DFT results

Al,Mo-codoped polar orthorhombic Hf0.5Zr0.5O2 (Pca2₁) with 12.5% Al and 6.25% Mo on the cation sites, σ = 0, Hf13Zr13Al4Mo2O64 SQS (one configuration), monodomain, direction 1 = longest axis, direction 3 = +P defined from the fluorite structure by PBEsol (remark: not checked against measurements) => elastic constant C11 242 GPa, elastic constant C22 328 GPa, elastic constant C33 345 GPa, elastic constant C23 108 GPa, elastic constant C13 67 GPa, elastic constant C12 93 GPa
clean Rh(100) surface after uptake of 0.9 I atoms/nm², 1.15 nm^2 surface supercell by r2SCAN+rVV10 (remark: from a provisional projection; its electronic state is in doubt) => average I–Rh ICOHP of added I bonded to 4 Rh -1.70 eV, average covalent bond order ICOBI between I and Rh for newly added I bonded to 4 Rh 0.28
amorphous indium gallium oxide with an atomic In:Ga ratio of 3:1, O atom (bonded to 2 In and 1 Ga; 3.27 Å from the defect) at an O vacancy (charge +2; the missing O was bonded to 3 In and 1 Ga; nearest metals In at 2.1 Å, Ga at 2.4 Å, In at 2.5 Å, In at 2.7 Å and Ga at 3.3 Å) by HSE06 on r2SCAN geometries (remark: such values missed their lab check; a learned potential made the glass) => ¹⁷O quadrupole coupling constant (C_Q) 3.94 MHz
ferroelectric orthorhombic HfO2, interstitial hydrogen atom neighboring an aluminum dopant on a hafnium site (H_i–Al_Hf), charge +1, spin 1/2, about C1 symmetry, nucleus: Hf with 7 O at 2.08 to 2.28 Å, 3.46 Å from the atom with the most spin by PBEsol on HSE06 geometries (remark: a lower, rearranged state exists; the electron may be partly the host's own) => spin density integrated over the atom's Voronoi cell -0.002 electrons